With r²SCAN, we obtain for Au_Pt (site 3 of 3) in NbV4Pt5 (P4/mmm) (10% Au substitution) a lattice parameter a of 2.709 angstrom, a c of 19.80 angstrom, a mean distance between the dopant and its 12 nearest neighbours of 2.754 angstrom and a volume change per atom of 0.724 %. Calculations on Si_Sb in AuInSb (F-43m) (site fraction 1/8) with r²SCAN yield a lattice parameter a of 6.682 angstrom, a mean distance between the dopant and its 4 nearest neighbours of 2.509 angstrom and a volume change per atom of -1.642 %.